Simulation summary

We ran DFT-PBE on a (100) slab of FeCoPd in I4mm, no. 107 (4.3 Å film) and found that its work function Φ is 4.3 eV. When substitutional phosphorus on the sulfur site (P(S)) in a sheet of Pt₃SSe₅ (1 in 4) is calculated with DFT-PBEsol (remark: doubtful), the EA is 5.1 eV. We ran PET-MAD-S 1.6 (machine-learned potential) on neutral carbon at an interstitial site (Cᵢ) in TaWB₂ in R-3m, no. 166 (28-atom cell, from the pure elements) and found that its E_form is 2.0 eV. When a (100) slab of SnPb₂S₃ in Immm, no. 71 (8.3 Å film) is calculated with DFT-PBEsol, the surface energy σ is 0.3 J m⁻².